Simulation summary

HSE06 on r2SCAN geometries run on amorphous phase of In-Ga-Zn-O with 1:3:6 cation stoichiometry, O atom (bonded to 1 Ga and 3 Zn; 3.26 Å from the defect) at interstitial H (charge -1; as H on metal; nearest metals In at 1.8 Å, Zn at 1.9 Å, Zn at 2.5 Å, Zn at 3.0 Å and Zn at 3.0 Å) (remark: such values missed their lab check; a learned potential made the glass; usually not the lowest form at this charge) finished: quadrupole coupling C_Q of ¹⁷O = -1.98 MHz
HSE06 on r2SCAN geometries run on amorphous indium-gallium oxide (1:2 In:Ga), O atom (bonded to 3 In; 3.01 Å from the defect) at an O vacancy holding one H (charge +1; as H on metal; the missing O was bonded to 3 Ga; nearest metals Ga at 1.6 Å, Ga at 2.8 Å, Ga at 2.9 Å, In at 3.1 Å and Ga at 3.5 Å) (remark: such values missed their lab check; a learned potential made the glass) finished: quadrupole coupling C_Q of ¹⁷O = 5.96 MHz
HSE06 on r2SCAN geometries run on amorphous indium-zinc oxide (5:1 In:Zn), O atom (bonded to 3 In; 3.97 Å from the defect) at interstitial H (charge +1; as a hydroxyl; nearest metals Zn at 2.4 Å, In at 2.6 Å, In at 2.7 Å, In at 3.0 Å and In at 3.1 Å) (remark: such values missed their lab check; a learned potential made the glass) finished: quadrupole coupling C_Q of ¹⁷O = -5.24 MHz
LAK on r2SCAN geometries run on amorphous Ga-Zn oxide (Ga:Zn = 5:1), O atom (bonded to 3 Ga and 1 Zn; to 2 Ga and 1 Zn without the defect; 3.51 Å from the defect) at interstitial H (charge -1; as a hydroxyl; nearest metals Ga at 2.4 Å, Ga at 2.5 Å, Ga at 2.9 Å, Ga at 3.0 Å and Ga at 3.2 Å) (remark: such values missed their lab check; a learned potential made the glass; metals trap two of the electrons; includes a lasting rearrangement of the glass) finished: quadrupole coupling C_Q of ¹⁷O = -2.47 MHz
HSE06 on r2SCAN geometries run on amorphous Ga2O3 (a-Ga2O3), O atom (bonded to 3 Ga at 1.82 to 1.93 Å) (the lower in coupling of 2 such), no defects, quench #8 (remark: such values missed their lab check; a learned potential made the glass; the sign means little, as η is near 1) finished: quadrupole coupling C_Q of ¹⁷O = 4.24 MHz
LAK on r2SCAN geometries run on amorphous phase of In-Ga-Zn-O with 2:1:3 cation stoichiometry, O atom (bonded to 2 In and 2 Zn; 2.84 Å from the defect) at an O vacancy holding two H (charge +2; as one H on metal and a hydroxyl; the missing O was bonded to 3 In and 1 Zn; nearest metals In at 2.1 Å, In at 2.1 Å, Zn at 2.5 Å, In at 2.6 Å and Zn at 3.2 Å) (remark: such values missed their lab check; a learned potential made the glass) finished: quadrupole coupling C_Q of ¹⁷O = 1.64 MHz
r2SCAN run on amorphous indium-gallium oxide (1:5 In:Ga), O atom (bonded to 4 Ga; to 3 Ga without the defect; 4.00 Å from the defect) at an O vacancy with one H 3.2 Å away (charge -1; as H on metal; the missing O was bonded to 3 Ga; the metals nearest to the vacant site are Ga at 1.6 Å, In at 1.8 Å, Ga at 2.1 Å, Ga at 3.1 Å and Ga at 3.4 Å) (remark: such values missed their lab check; a learned potential made the glass; metals trap two of the electrons, and in HSE06 such forms are almost never as stable as charge +1; the sign means little, as η is near 1) finished: quadrupole coupling C_Q of ¹⁷O = 1.50 MHz, field-gradient asymmetry η = 0.94
LAK on r2SCAN geometries run on amorphous gallium-zinc oxide (1:2 Ga:Zn), O atom (bonded to 4 Zn; 3.41 Å from the defect) at an O vacancy (charge +2; the missing O was bonded to 1 Ga and 2 Zn; nearest metals Zn at 1.7 Å, Ga at 2.6 Å, Zn at 3.1 Å, Zn at 3.2 Å and Ga at 3.3 Å) (remark: such values missed their lab check; a learned potential made the glass) finished: quadrupole coupling C_Q of ¹⁷O = -2.26 MHz
r2SCAN run on amorphous indium-gallium oxide (2:1 In:Ga), O atom (bonded to 2 In and 1 Ga; to 3 In and 1 Ga without the defect; 2.78 Å from the defect) at an O vacancy with one H 2.6 Å away (charge -1; as H on metal; the missing O was bonded to 3 In and 1 Ga; the metals nearest to the vacant site are In at 1.7 Å, Ga at 2.2 Å, In at 2.2 Å, Ga at 2.5 Å and Ga at 3.5 Å) (remark: such values missed their lab check; a learned potential made the glass; metals trap two of the electrons, and in HSE06 such forms are almost never as stable as charge +1) finished: quadrupole coupling C_Q of ¹⁷O = 4.47 MHz, field-gradient asymmetry η = 0.57
HSE06 on r2SCAN geometries run on amorphous In-Ga-Zn oxide (In:Ga:Zn = 3:2:1), O atom (bonded to 1 In, 1 Ga and 1 Zn; 2.54 Å from the defect) at an O vacancy holding one H (charge +1; as H on metal; the missing O was bonded to 2 In, 1 Ga and 1 Zn; nearest metals Ga at 1.9 Å, Zn at 2.1 Å, In at 2.3 Å, In at 2.7 Å and In at 3.2 Å) (remark: such values missed their lab check; a learned potential made the glass) finished: quadrupole coupling C_Q of ¹⁷O = 2.62 MHz
r2SCAN run on amorphous In-Ga-Zn oxide (In:Ga:Zn = 1:2:1), O atom (bonded to 2 Ga and 1 Zn; 2.82 Å from the defect) at interstitial H (charge -1; as a hydroxyl; nearest metals Ga at 2.2 Å, Zn at 2.4 Å, Zn at 2.5 Å, Ga at 2.5 Å and Zn at 2.6 Å) (remark: such values missed their lab check; a learned potential made the glass; metals trap two of the electrons, and in HSE06 such forms are almost never as stable as charge +1; includes a lasting rearrangement of the glass) finished: quadrupole coupling C_Q of ¹⁷O = 5.44 MHz, field-gradient asymmetry η = 0.54
LAK on r2SCAN geometries run on amorphous phase of In-Ga-Zn-O with 1:4:1 cation stoichiometry, O atom (bonded to 2 Ga and 1 Zn; to 1 In and 2 Ga without the defect; 2.58 Å from the defect) at an O vacancy (charge +2; the missing O was bonded to 2 Ga and 1 Zn; nearest metals Zn at 2.0 Å, Ga at 2.3 Å, Ga at 2.6 Å, In at 3.0 Å and Ga at 3.7 Å) (remark: such values missed their lab check; a learned potential made the glass; includes a lasting rearrangement of the glass) finished: quadrupole coupling C_Q of ¹⁷O = 5.07 MHz
LAK on r2SCAN geometries run on amorphous phase of In-Ga-Zn-O with 10:1:1 cation stoichiometry, O atom (bonded to 4 In; 2.63 Å from the defect) at interstitial H (charge +1; as a hydroxyl; nearest metals In at 2.8 Å, In at 2.9 Å, In at 2.9 Å, In at 3.0 Å and In at 3.0 Å) (remark: such values missed their lab check; a learned potential made the glass; includes a lasting rearrangement of the glass) finished: quadrupole coupling C_Q of ¹⁷O = 1.16 MHz
LAK on r2SCAN geometries run on amorphous phase of In-Ga-Zn-O with 3:1:1 cation stoichiometry, O atom (neighbours Zn at 1.86 Å (which has 3 O), Zn at 1.93 Å (4 O), Zn at 1.94 Å (4 O); 3.38 Å from the defect) at an O vacancy with one H 3.9 Å away (charge -1; as H on metal; the missing O was bonded to 2 In and 1 Zn; the metals nearest to the vacant site are Ga at 1.1 Å, Zn at 1.8 Å, Zn at 2.0 Å, In at 3.3 Å and Zn at 3.4 Å) (remark: such values missed their lab check; a learned potential made the glass; it may ionize in a larger cell; metals trap two of the electrons, and in HSE06 such forms are almost never as stable as charge +1) finished: quadrupole coupling C_Q of ¹⁷O = 3.67 MHz, field-gradient asymmetry η = 0.34
r2SCAN run on amorphous indium-gallium oxide (1:1 In:Ga), O atom (bonded to 3 In; 3.03 Å from the defect) at an O vacancy with one H 2.6 Å away (charge -1; as H on metal; the missing O was bonded to 2 In and 1 Ga; the metals nearest to the vacant site are Ga at 1.6 Å, In at 1.9 Å, In at 2.0 Å, Ga at 3.6 Å and In at 3.7 Å) (remark: such values missed their lab check; a learned potential made the glass; metals trap two of the electrons, and in HSE06 such forms are almost never as stable as charge +1) finished: quadrupole coupling C_Q of ¹⁷O = 4.22 MHz, field-gradient asymmetry η = 0.15
r2SCAN run on amorphous In-Zn oxide (In:Zn = 1:2), O atom (bonded to 2 In and 2 Zn; 3.43 Å from the defect) at an O vacancy (charge +2; the missing O was bonded to 2 In and 1 Zn; nearest metals In at 2.1 Å, Zn at 2.2 Å, In at 2.3 Å, Zn at 2.6 Å and Zn at 3.2 Å) (remark: such values missed their lab check; a learned potential made the glass) finished: quadrupole coupling C_Q of ¹⁷O = 1.05 MHz, field-gradient asymmetry η = 0.85
LAK on r2SCAN geometries run on amorphous indium-gallium oxide (3:1 In:Ga), O atom (bonded to 2 In and 1 Ga; 3.33 Å from the defect) at interstitial H (charge -1; as H on metal; nearest metals Ga at 1.7 Å, In at 2.3 Å, Ga at 2.9 Å, Ga at 3.2 Å and In at 3.3 Å) (remark: such values missed their lab check; a learned potential made the glass; usually not the lowest form at this charge) finished: quadrupole coupling C_Q of ¹⁷O = 4.03 MHz
HSE06 on r2SCAN geometries run on amorphous gallium-zinc oxide (2:1 Ga:Zn), O atom (bonded to 2 Ga and 1 Zn; 3.64 Å from the defect) at an O vacancy holding two H (charge +2; as one H on metal and a hydroxyl; the missing O was bonded to 2 Ga and 1 Zn; nearest metals Ga at 1.7 Å, Zn at 2.0 Å, Ga at 2.5 Å, Zn at 2.9 Å and Ga at 3.1 Å) (remark: such values missed their lab check; a learned potential made the glass; includes a lasting rearrangement of the glass) finished: quadrupole coupling C_Q of ¹⁷O = 5.79 MHz
HSE06 on r2SCAN geometries run on amorphous gallium-zinc oxide (1:5 Ga:Zn), O atom (bonded to 1 Ga and 3 Zn; 2.80 Å from the defect) at an O vacancy holding two H (charge 0; as two H on metals; the missing O was bonded to 1 Ga and 3 Zn; nearest metals Ga at 1.6 Å, Zn at 2.1 Å, Zn at 2.2 Å, Zn at 3.0 Å and Zn at 3.5 Å) (remark: such values missed their lab check; a learned potential made the glass; includes a lasting rearrangement of the glass) finished: quadrupole coupling C_Q of ¹⁷O = 2.20 MHz
HSE06 on r2SCAN geometries run on amorphous phase of In-Ga-Zn-O with 2:1:1 cation stoichiometry, O atom (bonded to 3 In; 3.14 Å from the defect) at an O vacancy with one H 3.4 Å away (charge -1; as H on metal; the missing O was bonded to 3 In and 1 Zn; the metals nearest to the vacant site are Ga at 1.6 Å, In at 1.7 Å, In at 2.4 Å, Zn at 3.0 Å and In at 3.6 Å) (remark: such values missed their lab check; a learned potential made the glass; metals trap two of the electrons, and in HSE06 such forms are almost never as stable as charge +1) finished: quadrupole coupling C_Q of ¹⁷O = 4.26 MHz
LAK on r2SCAN geometries run on amorphous phase of In-Ga-Zn-O with 1:1:4 cation stoichiometry, O atom (bonded to 4 Zn; 3.97 Å from the defect) at an O vacancy with one H 3.6 Å away (charge -1; as H on metal; the missing O was bonded to 2 In and 2 Zn; the metals nearest to the vacant site are In at 1.8 Å, In at 2.1 Å, Zn at 2.3 Å, Zn at 2.4 Å and In at 3.5 Å) (remark: such values missed their lab check; a learned potential made the glass; it may ionize in a larger cell; metals trap two of the electrons, and in HSE06 such forms are almost never as stable as charge +1) finished: quadrupole coupling C_Q of ¹⁷O = 1.99 MHz
HSE06 on r2SCAN geometries run on amorphous In-Ga-Zn oxide (In:Ga:Zn = 1:1:2), O atom (bonded to 1 In, 2 Ga and 1 Zn at 1.90 to 2.41 Å), defect-free, quenched sample 8 (remark: such values missed their lab check; a learned potential made the glass) finished: quadrupole coupling C_Q of ¹⁷O = 2.29 MHz
LAK on r2SCAN geometries run on amorphous phase of In-Ga-Zn-O with 2:1:2 cation stoichiometry, O atom (bonded to 3 In and 1 Ga; 3.51 Å from the defect) at an O vacancy holding one H (charge +1; as H on metal; the missing O was bonded to 1 In, 1 Ga and 1 Zn; nearest metals Ga at 1.7 Å, In at 2.3 Å, Zn at 2.4 Å, In at 3.3 Å and Zn at 3.3 Å) (remark: such values missed their lab check; a learned potential made the glass) finished: quadrupole coupling C_Q of ¹⁷O = 2.56 MHz
r2SCAN run on amorphous indium-zinc oxide (1:5 In:Zn), O atom (bonded to 4 Zn; 3.38 Å from the defect) at interstitial H (charge +1; as a hydroxyl; nearest metals Zn at 2.3 Å, Zn at 2.4 Å, In at 2.5 Å, In at 2.7 Å and Zn at 2.9 Å) (remark: such values missed their lab check; a learned potential made the glass) finished: quadrupole coupling C_Q of ¹⁷O = -1.71 MHz, field-gradient asymmetry η = 0.52